First-principles data

boron at the coherent interface between Rh(111) and Ru(0001), area per solute 0.75 nm², surface cell ratio 1:1, relative rotation 0°, residual Ru strain -0.6% / -0.6%
functional: GGA-PBEsol
remark: not checked against measurements; an idealized interface, with no sites tried inside the Ru
ΔE_seg for the lowest-energy segregation site, bulk Rh interstitial reference (negative = attractive): -0.07 eV

monoclinic HfO2 (P2_1/c), point defect Br_{O}, Wyckoff position 4e, coordinated by 3 Hf and 1 O at an average distance of 2.19 Å
functional: HSE
Br–Hf nearest-neighbour bond length for charge +1: 2.48 Å
Br off-site displacement, q = +1: 0.78 Å
Br–Hf nearest-neighbour bond length for charge 0: 2.49 Å
Br off-site displacement, q = 0: 0.78 Å

dissociation of an isolated CH3Br molecule into CH2Br and H⁻ upon capture of a free electron
functional: r2SCAN-D4//ωB97X-D3(BJ)
remark: not checked against measurements
0 K thermochemical limit for the reaction: 3.36 eV

a-SiO2 (4.1 OH/nm²), (cyclopentadienyl)tris(dimethylamido)hafnium adsorbed on a full inhibitor layer of butyltrihydroxysilane (bound by Si(nBu)(OH)3 + H* → SiC4H11O2* + H2O; 2.8 per nm²), slab cell with a surface area of 1.45 nm²
functional: r2SCAN+rVV10
remark: one patch of a glass that a learned potential made; the slab has a lower form
nearest-neighbor distance from the molecule's H to inhibitor O: 2.36 Å
elevation of the precursor's Hf above the highest non-hydrogen atom of the undisturbed layer: 0.5 Å
net charge of the adsorbed molecule by Bader charge analysis: 0.03 e

monoclinic ZrO2(-111), hydroxylated (4.5 bridging OH per nm²), reaction Ru(tmm)(CO)3 → Ru(tmm)(CO)2* + CO (Ru(tmm)(CO)3 = tricarbonyl(trimethylenemethane)ruthenium), 1.33 nm² supercell, gas pressure 10 Pa
functional: transition-state theory on ωB97M-V//r2SCAN+rVV10
remark: r2SCAN+rVV10 missed its lab check on sticking probabilities
Arrhenius parameter E_a for the rate constant from the adsorbed state at 250 °C: 1.49 eV
log10 k_fwd (k_fwd in s⁻¹, adsorbed reactant) at 250 °C: -1.6
log10(k_rev/s⁻¹) at 250 °C: 8.4
log10 of the reaction probability per surface collision at 250 °C: -12.2

Ir(111), with a quarter layer of O in fcc hollows (2×2), surface Ir atom (bonded to O and 9 Ir, and to O of the adsorbate; 1.1 Å below the adsorbate-free surface's top heavy atom; one of 2 alike) beside intact adsorbed O3, coverage 0.98 per nm²
functional: r2SCAN ΔSCF on r2SCAN+rVV10 geometries
remark: at best metastable, as a reacted form is lower
Ir 4f7/2 binding energy (referenced to the Fermi level, calibrated to one measured line): 61.00 eV
Ir 4f7/2 relative binding energy (substrate line set to zero): 0.19 eV
initial-state contribution to the substrate-referenced iridium 4f7/2 binding-energy shift: 0.13 eV
Ir 4f7/2 core-level shift from the substrate line (final-state part only): 0.06 eV

fluorosilicate glass (SiOF) with 7% F (modelled as Si36F8O68), one Xe atom, at one cell's bottleneck, in a ring of 11 Si and 11 O atoms, centred 2.09 Å from the nearest atom of the undisturbed glass, closest contact Xe to O 2.99 Å
functional: r2SCAN on r2SCAN+rVV10 geometries
remark: not checked against measurements; the glass is a bond-switching model
energy barrier for permeation from the gas phase to the highest saddle point on the most favourable path through the glass: 1.82 eV
diffusion barrier (highest point on the lowest-barrier path through the glass, relative to the lowest-energy site): 1.70 eV

Zr2Si (I4/mcm), point defect Zr_{i}
functional: RPBE
remark: the same calculation in r2SCAN missed its lab check on diffusion in compounds
E_m along c: 0.50 eV
activation enthalpy for diffusion parallel to c, ΔH_f + ΔH_m, at stoichiometry and 300 °C: 6.54 eV

non-crystalline In–Ga–Zn oxide with [In]:[Ga]:[Zn] = 3:1:1, In atom (neighbours O at 2.05, 2.08, 2.11, 2.19 and 2.33 Å; nearest metal In at 3.17 Å; 2.08 Å from the defect) at an O vacancy (charge +2; the missing O was bonded to 1 In and 2 Ga; nearest metals Ga at 2.0 Å, In at 2.1 Å, Ga at 2.3 Å, Zn at 2.7 Å and In at 3.4 Å)
functional: r²SCAN
remark: such values missed their lab check, which had only other elements; a learned potential made the glass; the sign means little, as η is near 1
indium-115 quadrupolar coupling C_Q: -274 MHz
EFG asymmetry parameter η: 0.94

dissociation of SiH3N(C(CH3)(NCH3))(CH3)* into Me-amd* and SiH3* on the Si-terminated (011) surface of MnP-type RhSi (axes b < a < c), Me-amd: N,N'-dimethylacetamidinate
functional: optB88-vdW//rev-vdW-DF2
remark: the same calculation in rev-vdW-DF2 missed its lab check; a lower path, on which other bonds change too, may exist; it probably has a faster way to split; only an estimate, as no saddle converged
activation barrier relative to the adsorbed reactant: 0.61 eV
apparent activation barrier, referenced to the gas-phase reactant: -1.12 eV

amorphous InGaZnO4 of low density (5.24 g/cm³), O atom (bonded to 1 Ga and 2 Zn at 1.80 to 1.94 Å), defect-free, quenched sample 8
functional: LAK on r2SCAN geometries
remark: such values missed their lab check; a learned potential made the glass
¹⁷O C_Q: 4.35 MHz

gaseous GeCl3(OtBu)⁺, doublet, cation of: (tert-butoxy)trichlorogermane
functional: ωB97X-D3(BJ)
remark: the ion is at best metastable
charge on the Ge atom from Hirshfeld population analysis (HPA): 0.52 e
charge on each chlorine atom by Hirshfeld partitioning: -0.02 e
Hirshfeld charge on the tert-butoxide ligand: 0.56 e
Hirshfeld spin density on Ge: 0.01
lowest integrated spin density on a single Cl atom (Hirshfeld partitioning): 0.00
maximum Hirshfeld N_α − N_β on one Cl atom: 0.01